Simulation summary

Ag2HgSnTe3S (Cm), Sr_Ag defect by HSE → (0/+) thermodynamic transition level above the valence band edge 0.55 eV, (0/+) thermodynamic transition level below the conduction band edge 0.00 eV
GaAlP2 (P-4m2), Ni_Ga defect by r2SCAN with HSE06 band edges → (0/+) thermodynamic transition level above the valence band edge 0.05 eV, (0/+) thermodynamic transition level below the conduction band edge 2.24 eV, (-/0) thermodynamic transition level above the valence band edge 0.96 eV, (-/0) thermodynamic transition level below the conduction band edge 1.33 eV, (2-/-) thermodynamic transition level above the valence band edge 1.96 eV, (2-/-) thermodynamic transition level below the conduction band edge 0.32 eV
HfSe3 (P21/m), Sb on Se's site, site 2e at 0.61 0.25 0.83 by HSE → (-/0) thermodynamic transition level above the valence band edge 0.73 eV, (-/0) thermodynamic transition level below the conduction band edge 0.22 eV
15R-ZnS (R3m), Zn on S's site, site 3a at 0 0 0.32 by HSE (remark: further charges may be stable) → (+/2+) thermodynamic transition level above the valence band edge 1.83 eV, (+/2+) thermodynamic transition level below the conduction band edge 1.59 eV, (0/+) thermodynamic transition level above the valence band edge 2.01 eV, (0/+) thermodynamic transition level below the conduction band edge 1.41 eV, (-/0) thermodynamic transition level above the valence band edge 2.90 eV, (-/0) thermodynamic transition level below the conduction band edge 0.52 eV
hexagonal Ga2S3 (P61), N on S's site, site 6a at 0.0 0.35 0.87 by HSE (remark: further charges may be stable) → (-/0) thermodynamic transition level above the valence band edge 0.39 eV, (-/0) thermodynamic transition level below the conduction band edge 2.54 eV
alpha-Ge3N4, P_N defect, Wyck. 6c, x/a = 0.0, y/b = 0.68, z/c = 0.04 by HSE → (0/2+) thermodynamic transition level above the valence band edge 0.72 eV, (0/2+) thermodynamic transition level below the conduction band edge 3.08 eV
Mg2HgCdS4 (I-42m), In_Cd defect by r2SCAN with HSE06 band edges → (0/+) thermodynamic transition level above the valence band edge 2.55 eV, (0/+) thermodynamic transition level below the conduction band edge 0.04 eV
Mg2Cd3Se5 (I-4m2), Tb on Cd's site, site 4e at 0 0 0.2 by r2SCAN+rVV10 with HSE06 band edges (remark: 4f levels left out) → (0/+) thermodynamic transition level above the valence band edge 2.22 eV, (0/+) thermodynamic transition level below the conduction band edge 0.03 eV